Computed values

Compound, Symmetry, Functional, Remark, Result
Rb2Au5In8, P-3m1, DFT-r2SCAN, -, bulk modulus 34 GPa
tetragonal FeCu2SiSe4, No. 121, DFT-HSE06, -, theoretical least direct gap 2.23 eV
Al3B5, R-3m, DFT-r2SCAN, -, magnetic moment 0.00 μB per atom
rock-salt GeAs, -, DFT-PBEsol, -, magnetic moment 0.00 μB per atom
monoclinic Au7Pd5, No. 10, DFT-r2SCAN, -, formation energy -0.11 eV per atom
LiSrBeSi, Cmcm, r²SCAN+rVV10, -, density 2.62 g/cm³; energy above competing phases 261 meV/atom; cohesive energy 3.13 eV/atom; states at Fermi level 0.43 per eV per atom
GeSbSe, Pnna, r²SCAN+rVV10, -, bulk modulus 24 GPa
tetragonal MoNbO4, No. 113, "r²SCAN+U with independent particles and r²SCAN+U's gap, where absorption reaches 1 per μm", "by direct transitions alone, 0.06 eV above the indirect gap", photon energy at which absorption reaches 1 per μm 1.66 eV